## Cd5HgSe6 (P31m, No. 157)
mBEEF results
remark: doubtful: it includes the strain energy of another functional's geometry
formation energy from the elements: -0.60 eV per atom